Simulation summary

RPBE predicts that S substitution for Si at the (103)[010] symmetric tilt GB in C11b-type WSi2 (A = 1.00 nm² per solute) (remark: not checked against measurements) has a segregation energy from a substitutional site in bulk WSi2 (negative if bound) (most stable site) of -0.83 eV. RPBE predicts that W substituting for Si at the coincidence interface of tetragonal WSi2(110) with N-terminated TiN(111) (one antisite atom per 0.71 nm², 4:9 coincidence of surface cells, 0.2° rotation, TiN strained by 1.2% and 0.4%) (remark: not checked against measurements; an idealized interface, with no sites tried inside the TiN) has a segregation energy from a substitutional site in bulk WSi2 (negative if bound) (most stable site) of -2.91 eV. r²SCAN gives P substituting for W at the coincidence interface of tetragonal WSi2(110) with Si-terminated 3C-SiC(111) (substitutional on W (3.5 Å from the interface plane, one solute per 0.71 nm²), 4:9 commensurate cells, misorientation 0.2°, SiC strains -1.7% and -2.5%) (remark: not checked against measurements; an idealized interface, with no sites tried inside the SiC) a segregation energy from a substitutional site in bulk WSi2 (negative if bound) of -1.44 eV.